First-principles data

Within LAK on r2SCAN geometries, an O atom (bonded to 1 In, 1 Ga and 1 Zn; 3.99 Å from the defect) at an O vacancy (charge 0; the missing O was bonded to 1 In, 1 Ga and 1 Zn; nearest metals Ga at 1.5 Å, Zn at 1.7 Å, In at 2.3 Å, Zn at 3.0 Å and Zn at 3.2 Å) in amorphous InGaZnO4 of low density (5.24 g/cm³) (remark: such values missed their lab check; a learned potential made the glass; the structure isn't a minimum in HSE06) is found to have a ¹⁷O quadrupole coupling constant (C_Q) of 3.41 MHz.